Simulation summary

Formula & Case & Method & Remark & Result \\
\hline
amorphous In-Ga-Zn oxide (In:Ga:Zn = 5:1:3) & Ga atom (bonded to 5 O; to 4 O without the defect; 3.51 Å from the defect) at interstitial H (charge -1; as a hydroxyl; nearest metals In at 2.5 Å, In at 2.6 Å, In at 2.6 Å, In at 2.7 Å and Zn at 3.4 Å) & LAK on r2SCAN geometries & such values missed their lab check; a learned potential made the glass; it may ionize in a larger cell; metals trap two of the electrons, and in HSE06 such forms are almost never as stable as charge +1; includes a lasting rearrangement of the glass & ⁷¹Ga quadrupolar coupling constant C_Q -8.1 MHz \\
low-density amorphous InGaZnO₄ (5.53 g/cm³) & Ga atom (bonded to 4 O at 1.82 to 1.94 Å), defect-free quenched configuration #2 & r2SCAN with semicore states & such values missed their lab check; a learned potential made the glass & ⁷¹Ga quadrupolar coupling constant C_Q 19.0 MHz \\
amorphous indium gallium zinc oxide with an atomic ratio of In:Ga:Zn = 2:1:2 & Ga atom (bonded to 4 O; 2.31 Å from the defect) at an O vacancy holding two H (charge +2; as one H on metal and a hydroxyl; the missing O was bonded to 2 In, 1 Ga and 1 Zn; nearest metals Zn at 1.9 Å, In at 2.2 Å, Ga at 2.4 Å, In at 2.6 Å and Zn at 3.2 Å) & HSE06 on r2SCAN geometries & such values missed their lab check; a learned potential made the glass & ⁷¹Ga quadrupolar coupling constant C_Q 9.5 MHz \\
a-In-Ga-O (cation ratio In:Ga = 1:5) & Ga atom (bonded to 4 O; 3.80 Å from the defect) at an O vacancy (charge +2; the missing O was bonded to 1 In and 2 Ga; nearest metals Ga at 2.0 Å, In at 2.4 Å, Ga at 2.5 Å, Ga at 3.4 Å and Ga at 3.7 Å) & LAK on r2SCAN geometries & such values missed their lab check; a learned potential made the glass; the structure isn't a minimum in HSE06; includes a lasting rearrangement of the glass & ⁷¹Ga quadrupolar coupling constant C_Q 28.0 MHz \\
amorphous indium gallium zinc oxide with an atomic ratio of In:Ga:Zn = 1:2:1 & Ga atom (bonded to 5 O at 1.84 to 2.32 Å), defect-free quenched configuration #4 & LAK on r2SCAN geometries & such values missed their lab check; a learned potential made the glass & ⁷¹Ga quadrupolar coupling constant C_Q 26.1 MHz \\
a-In-Ga-O (cation ratio In:Ga = 2:1) & Ga atom (bonded to 5 O; to 6 O without the defect; 2.09 Å from the defect) at an O vacancy (charge +2; the missing O was bonded to 3 In and 1 Ga; nearest metals Ga at 2.1 Å, In at 2.2 Å, In at 2.6 Å, In at 2.6 Å and Ga at 3.3 Å) & HSE06 on r2SCAN geometries & such values missed their lab check; a learned potential made the glass & ⁷¹Ga quadrupolar coupling constant C_Q -17.1 MHz \\
amorphous In-Ga-Zn oxide (In:Ga:Zn = 1:4:1) & Ga atom (bonded to 5 O; 3.44 Å from the defect) at interstitial H (charge -1; as H on metal; nearest metals Zn at 1.6 Å, Ga at 1.8 Å, Ga at 2.7 Å, Ga at 3.4 Å and Ga at 3.4 Å) & HSE06 on r2SCAN geometries & such values missed their lab check; a learned potential made the glass; usually not the lowest form at this charge & ⁷¹Ga quadrupolar coupling constant C_Q 12.2 MHz \\
amorphous indium gallium zinc oxide with an atomic ratio of In:Ga:Zn = 1:3:2 & Ga atom (neighbours O at 1.88, 1.89 and 1.90 Å; H at 1.54 Å; nearest metal Ga at 3.01 Å; 1.54 Å from the defect) at an O vacancy holding two H (charge 0; as two H on metals; the missing O was bonded to 1 In, 1 Ga and 2 Zn; nearest metals Zn at 1.7 Å, Ga at 1.9 Å, Zn at 2.3 Å, In at 2.4 Å and Zn at 3.5 Å) & HSE06 on r2SCAN geometries & such values missed their lab check; a learned potential made the glass; the sign means little, as η is near 1 & ⁷¹Ga quadrupolar coupling constant C_Q -28.9 MHz; ηQ 0.97 \\